With PET-OMAD-S (machine-learned potential), we obtain for the (001) facet of rock salt TaC (4.4-Å-thick slab) an E_surf of 1.79 J m-2. When TaC (phase not stated) is measured, the mean surface energy is 1.29 J/m² (1373 K).
Calculations on the (100) surface of TaGa2Al [I4/mmm] (7.6 Å film) with GGA-PBEsol yield an E_surf of 1.82 J m-2.
With PET-MAD-S 1.6 (machine-learned potential), we obtain for the (110) facet of intermetallic Mg2La3In4 [C2/m, No. 12] (9.0-Å-thick slab) an E_surf of 0.86 J m-2.
Calculations on the (111) facet of thallium platinum chloride (Tl2PtCl6) [Fm-3m, No. 225] (16.8-Å-thick slab) with r²SCAN yield an E_surf of 0.09 J m-2.
Calculations on the (11-20) facet of intermetallic Ti2AgAl3 [P3m1, No. 156] (4.4-Å-thick slab) with PET-OMat-S (machine-learned potential) yield an E_surf of 1.28 J m-2.
Calculations on the (10-10) facet of yttrium nickel germanide (YNi2Ge) [P6_3/mmc, No. 194] (3.5-Å-thick slab) with r²SCAN yield an E_surf of 1.98 J m-2.
With PET-MAD-S 1.6 (machine-learned potential), we obtain for the (110) facet of intermetallic LiMgPdSn [F-43m, No. 216] (9.1-Å-thick slab) an E_surf of 0.93 J m-2.
With MACE-MPA-0 (machine-learned potential), we obtain for the (0001) facet of D019 MoCo3 (4.0-Å-thick slab) an E_surf of 2.41 J m-2.
With GGA-PBEsol, we obtain for the (110) facet of intermetallic Cr3Pd2 [I4/mmm, No. 139] (3.9-Å-thick slab) an E_surf of 2.31 J m-2.
With r²SCAN, we obtain for the (10-10) facet of silver chromium titanium selenide (Ag2Cr2TiSe6) [P-31m, No. 162] (5.4-Å-thick slab) an E_surf of 0.85 J m-2.
With SevenNet-l3i5 (machine-learned potential), we obtain for the (010) facet of In2TeMoO8 [Cmmm, No. 65] (3.5-Å-thick slab) an E_surf of 0.65 J m-2.
Calculations on the (001) facet of rhenium telluride (ReTe2) [Pa-3, No. 205] (6.5-Å-thick slab) with vdW-DF2 (remark: doubtful: it includes the strain energy of another functional's geometry) yield an E_surf of 0.28 J m-2.
With BLYP, we obtain for the (11-20) surface of AlSnS2 [R-3m] (3.5 Å film) (remark: doubtful: it includes the strain energy of another functional's geometry) an E_surf of -0.06 J m-2.
Calculations on the (11-20) facet of radium gallium arsenide (RaGaAs) [P3m1, No. 156] (8.7-Å-thick slab) with SG4 (remark: doubtful: it includes the strain energy of another functional's geometry) yield an E_surf of 0.49 J m-2.
Calculations on the (111) facet of cesium bismuth fluoride (Cs2BiF6) [Fm-3m, No. 225] (10.7-Å-thick slab) with DFT-LDA (remark: doubtful: it includes the strain energy of another functional's geometry) yield an E_surf of 0.10 J m-2.
Calculations on the (010) facet of intermetallic Mg3In2Ga [Cmmm, No. 65] (6.8-Å-thick slab) with HSEsol (remark: doubtful: it includes the strain energy of another functional's geometry) yield an E_surf of 0.77 J m-2.
Calculations on the (001) facet of intermetallic YAl [Cmcm, No. 63] (6.6-Å-thick slab) with HSE12+SOC (remark: doubtful: it includes the strain energy of another functional's geometry) yield an E_surf of 1.21 J m-2.
With PET-MAD-S 1.6 (machine-learned potential), we obtain for the (100) facet of MgPb4S4Se [Imm2, No. 44] (6.1-Å-thick slab) an E_surf of 0.75 J m-2.
With SevenNet-l3i5 (machine-learned potential), we obtain for the (110) surface of VCr2Mn [F-43m] (4.0 Å film) an E_surf of 3.20 J m-2.
With PET-MAD-S 1.6 (machine-learned potential), we obtain for the (110) facet of Hf3SiN [Cmcm, No. 63] (6.4-Å-thick slab) an E_surf of 2.37 J m-2.
With HSE, we obtain for the (110) facet of intermetallic Fe2CoPt2Ni [P4mm, No. 99] (7.5-Å-thick slab) (remark: doubtful: it includes the strain energy of another functional's geometry) an E_surf of 1.90 J m-2.
Calculations on the (010) facet of titanium carbide (Ti3C) [Immm, No. 71] (12.5-Å-thick slab) with HISS (remark: doubtful: it includes the strain energy of another functional's geometry) yield an E_surf of 1.99 J m-2.
With GGA-PBEsol, we obtain for the (110) facet of intermetallic TaW2Mo [F-43m, No. 216] (9.0-Å-thick slab) an E_surf of 3.31 J m-2.
With PBEsol+D3(BJ), we obtain for the (100) facet of intermetallic BaMgAg [I4/mmm, No. 139] (7.1-Å-thick slab) (remark: doubtful: it includes the strain energy of another functional's geometry) an E_surf of 0.79 J m-2.
Calculations on the (001) surface of HfAgZn [P4/nmm] (10.7 Å film) with DFT-LDA (remark: doubtful: it includes the strain energy of another functional's geometry) yield an E_surf of 2.64 J m-2.
With r²SCAN, we obtain for the (110) facet of intermetallic Ta2VFe [P4/mmm, No. 123] (8.7-Å-thick slab) (remark: doubtful: it includes the strain energy of another functional's geometry) an E_surf of 2.71 J m-2.
Calculations on the (10-10) surface of Y6MnSn2 [P-62m] (20.9 Å film) with GGA-PBEsol yield an E_surf of 1.13 J m-2.
With HSE, we obtain for the (100) surface of TiNi4Cu3 [I4/mmm] (9.1 Å film) (remark: doubtful: it includes the strain energy of another functional's geometry) an E_surf of 1.93 J m-2.
Calculations on the (100) facet of intermetallic LiBaBi [P4/nmm, No. 129] (10.0-Å-thick slab) with WC (remark: doubtful: it includes the strain energy of another functional's geometry) yield an E_surf of 0.72 J m-2.
With r²SCAN, we obtain for the (11-20) facet of zirconium niobium ruthenium carbide (ZrNbRuC) [P-6m2, No. 187] (7.8-Å-thick slab) an E_surf of 2.19 J m-2.
Calculations on the (110) facet of Tl5Br4I [C2/m, No. 12] (8.9-Å-thick slab) with PET-OMat-S (machine-learned potential) yield an E_surf of 0.12 J m-2.
Calculations on the (100) facet of intermetallic Zr5In [Cmmm, No. 65] (8.8-Å-thick slab) with GGA-PBEsol yield an E_surf of 1.70 J m-2.